Computed values

Within rSCAN, CaAuAs [P63/mmc] (remark: doubtful: it includes the strain energy of another functional's geometry) is found to have a formation energy of -0.98 eV atom⁻¹.
Within LDA, L12 Ni3Ge [Pm-3m] is found to have a formation energy of -0.36 eV atom⁻¹. Experimentally, it has a formation enthalpy of -117 kJ/mol.
Cd6S3SeTe2 [P3m1, No. 156] was studied in PET-OMAD-S (machine-learned potential), where its formation energy equals -0.50 eV atom⁻¹.
ordered Ba0.5Sr0.5PbO3 [Pmma, No. 51] (Pmma configuration, 33% heteroatomic pairs) was studied in LDA, where its formation energy equals -2.08 eV atom⁻¹.
LaYSc2O6 [P4/mmm, No. 123] was studied in r²SCAN+rVV10 (remark: doubtful: it includes the strain energy of another functional's geometry), where its formation energy equals -3.57 eV atom⁻¹.
Within r²SCAN+D3(BJ), B2NP [Pmm2, No. 25] (remark: doubtful: it includes the strain energy of another functional's geometry) is found to have a formation energy of -0.33 eV atom⁻¹.
Y2AlN3 [C2/m, No. 12] was studied in r²SCAN+SOC (remark: doubtful: it includes the strain energy of another functional's geometry), where its formation energy equals -1.48 eV atom⁻¹.
Cs3SbAsCl9 [P3m1, No. 156] was studied in GGA-PBE, where its formation energy equals -1.42 eV atom⁻¹.
Within LDA, LaNiSi [I4_1md, No. 109] is found to have a formation energy of -0.73 eV atom⁻¹.
Within revTPSS, VTaO4 [Cmc21] (remark: doubtful: it includes the strain energy of another functional's geometry) is found to have a formation energy of -2.40 eV atom⁻¹.
NiCoO2 [R-3m] was studied in SCAN (remark: doubtful: it includes the strain energy of another functional's geometry), where its formation energy equals -1.23 eV atom⁻¹.
Within PET-MAD-S 1.6 (machine-learned potential), Sr6CN2S [P4/mmm] is found to have a formation energy of -0.52 eV atom⁻¹.